Simulation summary

Task: estimate the optB88-vdW//rev-vdW-DF2 result for the reaction Ru(dmbd)(CO)3* → Ru(CO)3* + dmbd* on Al-terminated RuAl(100) precovered with 14.9 Al per nm² (1.61 nm² cell, dmbd: 2,3-dimethylbutadiene) (remark: the same calculation in rev-vdW-DF2 missed its lab check on clean surfaces' barriers; the surface itself rearranges; an adsorbed state may be short-lived; the barrier may be far too high, as the path may not begin at the reactant's lowest pose; the layer is metastable; only an estimate, as no saddle converged; further bonds break past the saddle).
Answer: forward barrier Ea,fwd, referenced to the adsorbed reactant 1.48 eV

Task: estimate the rev-vdW-DF2 result for the reaction CCCHCHCHCO* → CHCHCHCC* + CO* on Ir(100).
Answer: C–C separation in the transition state of the bond undergoing scission 1.72 Å, imaginary frequency of the transition state (magnitude, rigid slab) 328 1/cm, transition-state net Bader charge of the adsorbate -0.73 e and E_ZPE(TS) − E_ZPE(IS) -0.04 eV

Q: What does PBEsol on HSE06 geometries give for nitrogen substituting for oxygen complexed with a lanthanum vacancy (N_O–V_La) in A-type La2O3 (charge -3, spin 1/2, on the O site with 6 La at a mean 2.73 Å, about C1 symmetry, nucleus: N with 5 La at 2.42 to 2.77 Å, part of the defect and with the most spin)?
A: The isotropic hyperfine parameter A_iso of ¹⁴N is 14.8 MHz, the dipolar hyperfine coupling T of ¹⁴N (A∥ = A_iso + 2T) is 34.4 MHz, the ¹⁴N nuclear quadrupole coupling constant is 5.38 MHz and the ∫(ρ↑ − ρ↓) dV over the atom's Voronoi cell is 0.845 electrons.

Task: estimate the r²SCAN result for an O atom (bonded to 1 Ga and 2 Zn; 3.55 Å from the defect) at an O vacancy (charge 0; the missing O was bonded to 3 Ga; nearest metals Ga at 1.5 Å, Ga at 1.6 Å, Ga at 2.3 Å, Ga at 3.4 Å and Ga at 3.4 Å) in amorphous Ga-Zn oxide (Ga:Zn = 5:1) (remark: such values missed their lab check; a learned potential made the glass).
Answer: C_Q(¹⁷O) 5.22 MHz and EFG asymmetry parameter η 0.38

Q: What does HSE06 on r2SCAN geometries give for a Zn atom (bonded to 5 O; to 4 O without the defect; 2.53 Å from the defect) at interstitial H (charge -1; as a hydroxyl; nearest metals Ga at 2.5 Å, Zn at 2.5 Å, Zn at 2.5 Å, Ga at 3.0 Å and Ga at 3.0 Å) in gallium zinc oxide (amorphous, 2 Ga per 1 Zn) (remark: such values missed their lab check; a learned potential made the glass; metals trap two of the electrons; includes a lasting rearrangement of the glass)?
A: The ⁶⁷Zn NMR quadrupolar coupling parameter C_Q is 15.3 MHz.

Q: What does HSE06 ΔSCF on r2SCAN+rVV10 geometries give for an O atom (in C3H7O; bonded to C, and to Ti of the surface) of the adsorbed product of the step Ti(OiPr)4 → Ti(OiPr)3* + OiPr* on bare, unpassivated (101) surface of the anatase polymorph of TiO2 (surface coverage 0.86 nm⁻²) (remark: not checked against measurements; the product may have lower forms)?
A: The O 1s core-level shift (CLS) vs. O bonded to C and Ti in gas-phase Ti(OiPr)4 is 0.02 eV.

Q: What does G0W0@ωB97X-D3(BJ)//ωB97X-D3(BJ) give for gaseous NiClBr (name: bromochloronickel) (remark: not checked against measurements)?
A: The binding energy of the occupied level numbered 13 from the HOMO, degenerate sets counted once is 15.9 eV, the binding energy of the occupied level numbered 14 from the HOMO, degenerate sets counted once is 24.2 eV and the binding energy of the occupied level numbered 15 from the HOMO, degenerate sets counted once is 25.0 eV.

Task: estimate the G0W0@ωB97X-D3(BJ)//ωB97X-D3(BJ) result for gaseous ZrCl3(NiPr2) (name: trichloro(diisopropylamido)zirconium) (remark: not checked against measurements).
Answer: binding energy of the occupied level numbered 7 from the HOMO, degenerate sets counted once 12.6 eV, binding energy of the occupied level numbered 8 from the HOMO, degenerate sets counted once 12.7 eV, binding energy of the occupied level numbered 9 from the HOMO, degenerate sets counted once 13.1 eV, binding energy of the occupied level numbered 10 from the HOMO, degenerate sets counted once 13.2 eV, binding energy of the occupied level numbered 11 from the HOMO, degenerate sets counted once 13.8 eV and binding energy of the occupied level numbered 12 from the HOMO, degenerate sets counted once 14.1 eV

Q: What does r²SCAN give for Er on Sn's site in Zn2SnO4 (space group P4122)?
A: The number of unpaired electrons outside 4f shells in charge state +1 is 0.0, the number of unpaired electrons outside 4f shells in charge state 0 is 1 and the number of unpaired electrons outside 4f shells in charge state -1 is 0.0.

Task: estimate the PBEsol on HSE06 geometries result for manganese substituting for gallium complexed with fluorine at an interstitial site (Mn_Ga–F_i) in hexagonal GaN (charge +1, spin 1, about Cs symmetry, nucleus: N with 1 Mn at 1.91 Å and 3 Ga at 1.94 to 2.06 Å, 1.91 Å from the atom with the most spin) (remark: may be spin-contaminated).
Answer: isotropic hyperfine parameter A_iso of ¹⁴N -1.16 MHz, dipolar hyperfine coupling T of ¹⁴N (A∥ = A_iso + 2T) -1.89 MHz, ¹⁴N nuclear quadrupole coupling constant 1.53 MHz and ∫(ρ↑ − ρ↓) dV over the atom's Voronoi cell -0.038 electrons

Task: estimate the harmonic transition-state theory on r2SCAN+rVV10//rev-vdW-DF2 result for the reaction Zr(CH3NCH2)(N(CH3)2)3* → Zr(N(CH3)2)3* + CH3NCH2* on Al-terminated D023-ZrAl3(110) (remark: the same calculation in rev-vdW-DF2 missed its lab check on barriers).
Answer: log10 of the forward rate constant in s⁻¹ at 200 °C 3.1, log10 of the forward rate constant in s⁻¹ at 300 °C 4.7, log10 of the forward rate constant in s⁻¹ at 400 °C 5.8 and log₁₀(k_−1/s⁻¹), reverse step, per site with θ = 1 for each reacting adsorbate, T = 300 °C 5.7

Q: What does DD-r2SCAN give for C on Si's site next to interstitial Na in diamond cubic Si (space group Fd-3m) (net spin 0 μB at charge +1 and 1 μB at charge 0) (remark: one charge is never the lowest (negative U); the pair isn't bound at some charges)?
A: The total mass-weighted distortion ΔQ (+1/0) is 9.64 amu^½ Å and the maximum ionic displacement between the +1 and 0 charge states is 1.37 Å.

Q: What does ωB97M-V/SMD//B3LYP-D4 give for Al–Sb bond cleavage in AlCl2(H2O)-SbH2 (a cluster model of AlSb) by HBr in aqueous solution (with 3 extra waters treated explicitly, 1 mol L⁻¹ preassembled etchant, direct pathway involving no adduct) (remark: this method missed its lab check; the metal has fewer neighbors than in many solids, so may react far more easily than its film; the metal may hold too few waters; ωB97M-V's barriers on metals are below measured ones)?
A: The gas-phase electronic contribution to the activation free energy at 25 °C is 27.5 kJ mol⁻¹, the solvation contribution to the Gibbs free energy of activation (implicit solvent, 25 °C) is 23.7 kJ mol⁻¹, the zero-point correction to the Gibbs free energy barrier at 25 °C is -0.1 kJ mol⁻¹, the thermal enthalpy component of the free energy barrier at 25 °C is -3.5 kJ mol⁻¹ and the -TΔS term in the Gibbs free energy barrier at 25 °C is 9.0 kJ mol⁻¹.

Task: estimate the r2SCAN+rVV10 result for flat-constrained layered hexagonal ZnO with 8.33% S substitution on the anion sublattice (fully relaxed Zn48O44S4 supercell).
Answer: Zn effective coordination number 4.0, average bond length of Zn 2.026 Å, O effective coordination number 4.0, average bond length of O 2.011 Å, S effective coordination number 5.0 and average bond length of S 2.281 Å

Task: estimate the LAK on r2SCAN geometries result for an In atom (bonded to 5 O; 3.60 Å from the defect) at an O vacancy (charge +2; the missing O was bonded to 3 In and 1 Ga; nearest metals In at 2.1 Å, In at 2.2 Å, In at 2.6 Å, Ga at 2.6 Å and In at 3.6 Å) in indium gallium oxide (amorphous, 3 In per 1 Ga) (remark: such values missed their lab check, which had only other elements; a learned potential made the glass).
Answer: C_Q (e²qQ/h) of ¹¹⁵In 230 MHz

Q: What does r²SCAN give for calcium substituting for aluminum complexed with sulfur substituting for nitrogen (Ca_Al–S_N) in w-AlN (energetically preferred configuration in each charge state) (remark: not checked against measurements)?
A: The (0/+) defect level above the top of the valence band is 0.37 eV, the pressure derivative of the (+1/0) level position above the valence-band maximum is 2 meV/GPa and the pressure coefficient of EC − ε(+1/0) is 40 meV/GPa.